Computed values

At the HSE level, Rh6VO4(PO4)5 (C2) shows a computed band gap of 2.9 eV.

According to r²SCAN, Hf4Te3Se5 (#156) (remark: without spin-orbit coupling) has a computed band gap of 0.3 eV.

According to r²SCAN, MoTc6N (#148) has a computed band gap of 0.0 eV.

At the DD-RSH-CAM with spin-orbit coupling level, MgSn(PO4)2 (#12) shows a computed band gap of 7.3 eV.

According to HSE, Au4InGa3O8 (#194) has a computed band gap of 0.9 eV.

According to r²SCAN+rVV10, Cs2BiSb (#14) has a computed band gap of 0.6 eV.

At the r²SCAN level, Ca2MgZn4ON4 (P21/m) shows a computed band gap of 1.2 eV.

At the G0W0 with spin-orbit coupling level, MgZnSe2 (#31) shows a computed band gap of 3.4 eV.

According to HSE, CaB2O4(I) has a computed band gap of 7.2 eV.

At the GGA-PBEsol level, Pd2Ag11Zn7 (#123) shows a computed band gap of 0.0 eV.

According to HSE06+D3, AuOCl (#148) has a computed band gap of 2.5 eV.

At the r²SCANh level, TaWSi4 (#123) shows a computed band gap of 0.0 eV.